We ran hybrid DFT (HSE06) on La2Cu3AlSn4 (P-4m2) and found that its density of states within about 0.2 eV of the Fermi level is 0.132 states/eV per atom.
When Ti2SiAsTe2 (P-4m2) is calculated with r2SCAN+rVV10, the density of states within about 0.2 eV of the Fermi level is 0.327 states/eV per atom.
When carbon dioxide (CO2) (Pbcn) ((100) biaxial strain, ε_∥ = -2.25%, ε_⊥ = 0) is calculated with r2SCAN0, the calculated band gap is 9.50 eV.
When Ti2NbWC3 (Cm) ((001) plane strained biaxially by +2.4%) is calculated with DFT (r2SCAN) (remark: doubtful: the average over energy may be far from the value at the Fermi level itself, and can even change the other way), the density of states within about 0.2 eV of the Fermi level is 0.387 states/eV per atom.